DFT results

| Compound | System | Theory | Remark | Result |
|---|---|---|---|---|
| reaction Ta((CH3)3CN)* → Ta(CH3C(CH2)(CH3)N)* + H* on Al-terminated Al3Ta(110) | - | harmonic transition-state theory on RPBE//rev-vdW-DF2 | the barrier may be too low, as DFT didn't follow the whole path | log10 of the forward rate coefficient in s⁻¹ at 200 °C 1.8; log10 of the forward rate coefficient in s⁻¹ at 300 °C 3.6; log10 of the forward rate coefficient in s⁻¹ at 400 °C 4.9; common logarithm of the rate constant of the back reaction in s⁻¹ per site, at 300 °C and unit coverages 9.7 |
| isomerization of the cyclic adsorbate cyclo[C(C)CCHCHCH]* to ring-opened CCHCHCHCC* on Ru(0001) | - | harmonic transition-state theory on r²SCAN+rVV10//rev-vdW-DF2 | the same calculation in rev-vdW-DF2 missed its lab check on barriers | log10 of the forward rate coefficient in s⁻¹ at 200 °C 5.1; log10 of the forward rate coefficient in s⁻¹ at 300 °C 6.7; log10 of the forward rate coefficient in s⁻¹ at 400 °C 7.8; log10(k_−1/s⁻¹), reverse step, T = 300 °C 1.8 |
| H₂O* + F* -> HF* + OH* on Rh (211) | - | harmonic transition-state theory on optB88-vdW//rev-vdW-DF2 | the same calculation in rev-vdW-DF2 missed its lab check on barriers; the saddle is mainly another motion than the bond's breaking | log10 of the site-normalized forward rate constant in s⁻¹ at unit coverages, 200 °C 9.5; log10 of the site-normalized forward rate constant in s⁻¹ at unit coverages, 300 °C 9.7; log10 of the site-normalized forward rate constant in s⁻¹ at unit coverages, 400 °C 9.9; common logarithm of the rate constant of the back reaction in s⁻¹ per site, at 300 °C and unit coverages 11.0 |
| the reaction SiFI2* → SiI2* + F* on Si-terminated tetragonal WSi2(112) | - | harmonic transition-state theory on optB88-vdW//rev-vdW-DF2 | the same calculation in rev-vdW-DF2 missed its lab check on barriers; the surface itself rearranges | log10 of the forward rate coefficient in s⁻¹ at 200 °C 3.9; log10 of the forward rate coefficient in s⁻¹ at 300 °C 5.4; log10 of the forward rate coefficient in s⁻¹ at 400 °C 6.5 |
| CH₂CC* → CHCC* + H* on Mo(111) | - | harmonic transition-state theory on rev-vdW-DF2 | this method missed its lab check on barriers | log10 of the forward rate coefficient in s⁻¹ at 200 °C 6.9; log10 of the forward rate coefficient in s⁻¹ at 300 °C 8.0; log10 of the forward rate coefficient in s⁻¹ at 400 °C 8.8; common logarithm of the rate constant of the back reaction in s⁻¹ per site, at 300 °C and unit coverages 6.4 |
| SiI₂_ad → SiI_ad + I_ad on RhSi(011) (MnP-type, Si-terminated, axes b < a < c) | - | harmonic transition-state theory on r²SCAN+rVV10//rev-vdW-DF2 | the same calculation in rev-vdW-DF2 missed its lab check on barriers | log10 of the forward rate coefficient in s⁻¹ at 200 °C 9.0; log10 of the forward rate coefficient in s⁻¹ at 300 °C 9.6; log10 of the forward rate coefficient in s⁻¹ at 400 °C 10.1; common logarithm of the rate constant of the back reaction in s⁻¹ per site, at 300 °C and unit coverages 10.1; log10 of the reactive uptake coefficient per gas-surface collision at T = 300 °C 0.0 |
| reaction Ta(N(CH3)2)2* → Ta(CH3NCH2)(N(CH3)2)* + H* on N-terminated ε-TaN(10-11) | - | harmonic transition-state theory on RPBE//rev-vdW-DF2 | the barrier may be too low, as DFT didn't follow the whole path | log10 of the forward rate coefficient in s⁻¹ at 200 °C 5.8; log10 of the forward rate coefficient in s⁻¹ at 300 °C 6.9; log10 of the forward rate coefficient in s⁻¹ at 400 °C 7.6; common logarithm of the rate constant of the back reaction in s⁻¹ per site, at 300 °C and unit coverages 1.4 |
| reaction Ti(N(CH3)2)(Cp)* → Ti(Cp)* + N(CH3)2* on Si-terminated C49-TiSi2(021) (axes a < c < b) | - | harmonic transition-state theory on r²SCAN+rVV10//rev-vdW-DF2 | the same calculation in rev-vdW-DF2 missed its lab check on barriers; no saddle was found on the path | log10 of the forward rate coefficient in s⁻¹ at 200 °C 12.9; log10 of the forward rate coefficient in s⁻¹ at 300 °C 13.1; log10 of the forward rate coefficient in s⁻¹ at 400 °C 13.1; common logarithm of the rate constant of the back reaction in s⁻¹ per site, at 300 °C and unit coverages 5.1 |
| CH₃N(CH₂)CH₃* → CH₃N(CH)CH₃* + H* on Co(0001) | - | harmonic transition-state theory on rev-vdW-DF2 | this method missed its lab check on barriers | log10 of the forward rate coefficient in s⁻¹ at 200 °C 8.7; log10 of the forward rate coefficient in s⁻¹ at 300 °C 9.5; log10 of the forward rate coefficient in s⁻¹ at 400 °C 10.1; common logarithm of the rate constant of the back reaction in s⁻¹ per site, at 300 °C and unit coverages 8.0 |
| Al(CH₃)Cl₂* → AlCl₂* + CH₃* on Al/Ir-terminated IrAl(110) | - | harmonic transition-state theory on RPBE//rev-vdW-DF2 | an earlier saddle may be higher; only an estimate, as no saddle converged | log10 of the forward rate coefficient in s⁻¹ at 200 °C 10.6; log10 of the forward rate coefficient in s⁻¹ at 300 °C 10.9; log10 of the forward rate coefficient in s⁻¹ at 400 °C 11.1; common logarithm of the rate constant of the back reaction in s⁻¹ per site, at 300 °C and unit coverages 8.1; log10 of the reactive uptake coefficient per gas-surface collision at T = 300 °C 0.0 |
| protonation of adsorbed acac by HCOOH* to form Hacac* and HCOO* on Ir(211) | Hacac: acetylacetone (enol), acac: acetylacetonate | harmonic transition-state theory on RPBE//rev-vdW-DF2 | the saddle is mainly another motion than the bond's breaking | log10 of the site-normalized forward rate constant in s⁻¹ at unit coverages, 200 °C 7.4; log10 of the site-normalized forward rate constant in s⁻¹ at unit coverages, 300 °C 8.2; log10 of the site-normalized forward rate constant in s⁻¹ at unit coverages, 400 °C 8.7; common logarithm of the rate constant of the back reaction in s⁻¹ per site, at 300 °C and unit coverages 5.4 |
| cleavage of chlorine from surface-bound Al(C₂H₅)₂Cl, with Al(C₂H₅)₂ and Cl both staying adsorbed, on θ-CuAl₂(001) terminated by aluminum | - | harmonic transition-state theory on rev-vdW-DF2 | this method missed its lab check on barriers | log10 of the forward rate coefficient in s⁻¹ at 200 °C 9.1; log10 of the forward rate coefficient in s⁻¹ at 300 °C 9.7; log10 of the forward rate coefficient in s⁻¹ at 400 °C 10.0; common logarithm of the rate constant of the back reaction in s⁻¹ per site, at 300 °C and unit coverages 12.5; log10 of the reactive uptake coefficient per gas-surface collision at T = 300 °C 0.0 |
| reaction Mo((CH3)3CN)2(N(CH3)2)2* + H* → Mo((CH3)3CN)2(N(CH3)2)* + HN(CH3)2* on Si-terminated tetragonal MoSi2(112) | - | harmonic transition-state theory on rev-vdW-DF2 | this method missed its lab check on barriers; the barrier may be far too high, as the path may not begin at the reactant's lowest pose | log10 of the site-normalized forward rate constant in s⁻¹ at unit coverages, 200 °C -2.4; log10 of the site-normalized forward rate constant in s⁻¹ at unit coverages, 300 °C 0.4; log10 of the site-normalized forward rate constant in s⁻¹ at unit coverages, 400 °C 2.4; common logarithm of the rate constant of the back reaction in s⁻¹ per site, at 300 °C and unit coverages -8.7 |
| surface decomposition of SiClI* to SiI* + Cl* on the Si termination of NbSi₂(101̄2) | - | harmonic transition-state theory on rev-vdW-DF2 | this method missed its lab check on barriers | log10 of the forward rate coefficient in s⁻¹ at 200 °C 8.6; log10 of the forward rate coefficient in s⁻¹ at 300 °C 9.3; log10 of the forward rate coefficient in s⁻¹ at 400 °C 9.7 |
| the reaction CH3CH* → CH3* + CH* on Si-terminated Mo5Si3(110) | - | harmonic transition-state theory on r²SCAN+rVV10//rev-vdW-DF2 | the same calculation in rev-vdW-DF2 missed its lab check on barriers | log10 of the forward rate coefficient in s⁻¹ at 200 °C -5.1; log10 of the forward rate coefficient in s⁻¹ at 300 °C -1.9; log10 of the forward rate coefficient in s⁻¹ at 400 °C 0.4; common logarithm of the rate constant of the back reaction in s⁻¹ per site, at 300 °C and unit coverages -4.0 |
| the reaction CH2N* → CH2* + N* on Hf/N-terminated HfN(100) | - | harmonic transition-state theory on RPBE//rev-vdW-DF2 | the program warned about an electronic state | log10 of the forward rate coefficient in s⁻¹ at 200 °C -9.0; log10 of the forward rate coefficient in s⁻¹ at 300 °C -5.5; log10 of the forward rate coefficient in s⁻¹ at 400 °C -3.0; common logarithm of the rate constant of the back reaction in s⁻¹ per site, at 300 °C and unit coverages 7.0 |